Calculated properties

Crystal  System  Functional  Remark  Result
a-In-Ga-O (cation ratio In:Ga = 1:2)  O atom (bonded to 3 Ga at 1.85 to 1.92 Å), pristine, quenched model 4  r²SCAN  such values missed their lab check; a learned potential made the glass  quadrupole coupling C_Q of ¹⁷O 6.55 MHz; field-gradient asymmetry η 0.16
amorphous In-Ga oxide (In:Ga = 2:1)  O atom (bonded to 4 In; 3.99 Å from the defect) at interstitial H (charge -1; as H on metal; nearest metals Ga at 1.6 Å, In at 2.1 Å, In at 2.6 Å, In at 3.2 Å and In at 3.5 Å)  LAK on r²SCAN geometries  such values missed their lab check; a learned potential made the glass; usually not the lowest form at this charge  quadrupole coupling C_Q of ¹⁷O 4.17 MHz
a-In-Ga-O (cation ratio In:Ga = 1:5)  O atom (bonded to 1 In and 2 Ga; to 1 In and 1 Ga without the defect; 2.52 Å from the defect) at an O vacancy holding one H (charge -1; as H on metal; the missing O was bonded to 4 Ga; nearest metals Ga at 1.4 Å, Ga at 1.8 Å, Ga at 2.3 Å, Ga at 2.5 Å and Ga at 3.3 Å)  r²SCAN  such values missed their lab check; a learned potential made the glass; it may ionize in a larger cell; metals trap two of the electrons, and in HSE06 such forms are almost never as stable as charge +1  quadrupole coupling C_Q of ¹⁷O 6.29 MHz; field-gradient asymmetry η 0.67
a-In-Zn-O (cation ratio In:Zn = 1:3)  O atom (bonded to 1 In and 3 Zn; 3.54 Å from the defect) at an O vacancy with one H 2.1 Å away (charge -1; as H on metal; the missing O was bonded to 2 In and 2 Zn; the metals nearest to the vacant site are Zn at 1.7 Å, In at 2.0 Å, Zn at 2.3 Å, In at 2.6 Å and Zn at 2.6 Å)  LAK on r²SCAN geometries  such values missed their lab check; a learned potential made the glass; it may ionize in a larger cell; metals trap two of the electrons, and in HSE06 such forms are almost never as stable as charge +1  quadrupole coupling C_Q of ¹⁷O -1.63 MHz
a-Ga-Zn-O (cation ratio Ga:Zn = 1:1)  O atom (of a hydroxyl; neighbours Ga at 1.89 Å (which has 4 O), Ga at 1.92 Å (4 O); H at 0.982 Å; 0.98 Å from the defect) at interstitial H (charge +1; as a hydroxyl; nearest metals Ga at 2.4 Å, Ga at 2.5 Å, Ga at 2.6 Å, Zn at 2.9 Å and Zn at 3.1 Å)  r²SCAN  such values missed their lab check; a learned potential made the glass; includes a lasting rearrangement of the glass  quadrupole coupling C_Q of ¹⁷O 7.16 MHz; field-gradient asymmetry η 0.69
a-In-Zn-O (cation ratio In:Zn = 2:1)  O atom (bonded to 3 In and 1 Zn; 2.77 Å from the defect) at interstitial H (charge -1; as H on metal; nearest metals In at 1.8 Å, In at 2.0 Å, Zn at 2.9 Å, Zn at 3.1 Å and In at 3.4 Å)  r²SCAN  such values missed their lab check; a learned potential made the glass; usually not the lowest form at this charge  quadrupole coupling C_Q of ¹⁷O 1.54 MHz; field-gradient asymmetry η 0.75
amorphous In2O3  O atom (neighbours In at 2.07 Å (which has 5 O), In at 2.12 Å (6 O), In at 2.20 Å (5 O); 2.66 Å from the defect) at interstitial H (charge -1; as H on metal; nearest metals In at 1.8 Å, In at 2.0 Å, In at 2.9 Å, In at 3.1 Å and In at 3.1 Å)  r²SCAN  such values missed their lab check; a learned potential made the glass; usually not the lowest form at this charge; includes a lasting rearrangement of the glass; the sign means little, as η is near 1  quadrupole coupling C_Q of ¹⁷O 2.93 MHz; field-gradient asymmetry η 0.95
amorphous In-Ga-Zn oxide (In:Ga:Zn = 3:2:1)  O atom (bonded to 1 In and 2 Ga; 3.18 Å from the defect) at an O vacancy (charge 0; the missing O was bonded to 4 In; nearest metals In at 1.7 Å, In at 2.1 Å, In at 2.1 Å, In at 2.3 Å and Ga at 3.3 Å)  LAK on r²SCAN geometries  such values missed their lab check; a learned potential made the glass  quadrupole coupling C_Q of ¹⁷O 4.10 MHz